formula  symmetry  case  measured  method  calculated band gap [eV]
1T-PtS$_{2}$  P$\bar{3}$m1, trigonal  -3.6% (0001) biaxial strain  unstrained PtS2 (P-3m1): band gap 0.95 eV (layer-type structure)  GW (G₀W₀@LDA)  1.28
ordered Cd$_{0.5}$Mg$_{0.5}$Ga$_{2}$O$_{4}$  F$\bar{4}$3m, cubic  -2% (001) biaxial strain  -  HSE06@PBE  3.92
ordered Sn$_{0.0625}$Ge$_{0.0625}$Si$_{0.875}$  P$\bar{4}$2m, tetragonal  -  -  HSE06@PBE  0.86
GeTeSe$_{4}$  Cmmm, orthorhombic  at 6 GPa  -  rSCAN  0.00